Simulation summary

DFT (r2SCAN) run on Tl4Mg3SnF12 [Im-3m] finished: ⟨q_Bader⟩(Tl) = 0.87 e, ⟨q_Bader⟩(Mg) = 1.80 e, ⟨q_Bader⟩(Sn) = 1.69 e, ⟨q_Bader⟩(F) = -0.88 e
DFT (r2SCAN) run on tilasite (CaMg(AsO4)F) finished: ⟨q_Bader⟩(Ca) = 1.67 e, ⟨q_Bader⟩(Mg) = 1.78 e, ⟨q_Bader⟩(As) = 2.82 e, ⟨q_Bader⟩(O) = -1.35 e, ⟨q_Bader⟩(F) = -0.89 e
DFT (r2SCAN) run on MgCo6As4 [P-6m2] finished: ⟨q_Bader⟩(Mg) = 1.67 e, ⟨q_Bader⟩(Co) = 0.11 e, ⟨q_Bader⟩(As) = -0.58 e
DFT (r2SCAN) run on ZnCrN2 [I-42d] finished: ⟨q_Bader⟩(Zn) = 1.12 e, ⟨q_Bader⟩(Cr) = 1.70 e, ⟨q_Bader⟩(N) = -1.41 e
DFT (r2SCAN) run on La4Pt3Cu [Pmm2] finished: ⟨q_Bader⟩(La) = 1.44 e, ⟨q_Bader⟩(Pt) = -1.60 e, ⟨q_Bader⟩(Cu) = -0.94 e
DFT (r2SCAN) run on ZrPt2 [Pnma] finished: ⟨q_Bader⟩(Zr) = 1.88 e, ⟨q_Bader⟩(Pt) = -0.94 e
DFT (r2SCAN) run on MnFeGe [Pnma] finished: ⟨q_Bader⟩(Mn) = 0.61 e, ⟨q_Bader⟩(Fe) = 0.06 e, ⟨q_Bader⟩(Ge) = -0.66 e
DFT (r2SCAN) run on NbVCo [Amm2] finished: ⟨q_Bader⟩(Nb) = 0.66 e, ⟨q_Bader⟩(V) = 0.26 e, ⟨q_Bader⟩(Co) = -0.92 e
DFT (r2SCAN) run on Ni2Pd6Cu [Fmmm] finished: ⟨q_Bader⟩(Ni) = 0.35 e, ⟨q_Bader⟩(Pd) = -0.16 e, ⟨q_Bader⟩(Cu) = 0.27 e
DFT (r2SCAN) run on TiRh5In4 [P4/mmm] finished: ⟨q_Bader⟩(Ti) = 1.54 e, ⟨q_Bader⟩(Rh) = -0.83 e, ⟨q_Bader⟩(In) = 0.65 e
DFT (r2SCAN) run on Zr4In2CO [P-3m1] finished: ⟨q_Bader⟩(Zr) = 1.41 e, ⟨q_Bader⟩(In) = -0.94 e, ⟨q_Bader⟩(C) = -2.22 e, ⟨q_Bader⟩(O) = -1.54 e
r2SCAN+U run on Li2PbPuBr8 [P-1] finished: ⟨q_Bader⟩(Li) = 0.90 e, ⟨q_Bader⟩(Pb) = 1.23 e, ⟨q_Bader⟩(Pu) = 2.10 e, ⟨q_Bader⟩(Br) = -0.64 e
DFT (r2SCAN) run on Ba3Pd4As4 [C2/m] finished: ⟨q_Bader⟩(Ba) = 1.31 e, ⟨q_Bader⟩(Pd) = -0.41 e, ⟨q_Bader⟩(As) = -0.57 e
r2SCAN+rVV10 run on La6Bi2TeSe3 [C2/m] finished: ⟨q_Bader⟩(La) = 1.53 e, ⟨q_Bader⟩(Bi) = -1.60 e, ⟨q_Bader⟩(Te) = -1.41 e, ⟨q_Bader⟩(Se) = -1.53 e
DFT (r2SCAN) run on LiScPdIn [F-43m] finished: ⟨q_Bader⟩(Li) = 0.83 e, ⟨q_Bader⟩(Sc) = 1.52 e, ⟨q_Bader⟩(Pd) = -1.74 e, ⟨q_Bader⟩(In) = -0.61 e
DFT (r2SCAN) run on Ni3PdN [Cmmm] finished: ⟨q_Bader⟩(Ni) = 0.51 e, ⟨q_Bader⟩(Pd) = -0.35 e, ⟨q_Bader⟩(N) = -1.17 e
DFT (r2SCAN) run on clinocervantite (diantimony tetroxide) finished: ⟨q_Bader⟩(Sb) = 2.59 e, ⟨q_Bader⟩(O) = -1.29 e
DFT (r2SCAN) run on Ti6GeN [R-3m] finished: ⟨q_Bader⟩(Ti) = 0.64 e, ⟨q_Bader⟩(Ge) = -1.77 e, ⟨q_Bader⟩(N) = -2.08 e
DFT (r2SCAN) run on Al2SeO6 [Pnnm] finished: ⟨q_Bader⟩(Al) = 2.60 e, ⟨q_Bader⟩(Se) = 2.98 e, ⟨q_Bader⟩(O) = -1.36 e
DFT (r2SCAN) run on Sr3Cu2P4 [C2/m] finished: ⟨q_Bader⟩(Sr) = 1.43 e, ⟨q_Bader⟩(Cu) = -0.03 e, ⟨q_Bader⟩(P) = -1.06 e
r2SCAN+rVV10 run on Cs2AgBr7 [I4/mmm] finished: ⟨q_Bader⟩(Cs) = 0.87 e, ⟨q_Bader⟩(Ag) = 0.58 e, ⟨q_Bader⟩(Br) = -0.33 e
DFT (r2SCAN) run on Cu5ZnAl2 [I4_1/amd] finished: ⟨q_Bader⟩(Cu) = -0.64 e, ⟨q_Bader⟩(Zn) = 0.09 e, ⟨q_Bader⟩(Al) = 1.56 e
DFT (r2SCAN) run on CoNi2Rh9 [P4/mmm] finished: ⟨q_Bader⟩(Co) = 0.51 e, ⟨q_Bader⟩(Ni) = 0.27 e, ⟨q_Bader⟩(Rh) = -0.12 e
DFT (r2SCAN) run on NbFeRh2 [P4/mmm] finished: ⟨q_Bader⟩(Nb) = 1.35 e, ⟨q_Bader⟩(Fe) = 0.30 e, ⟨q_Bader⟩(Rh) = -0.83 e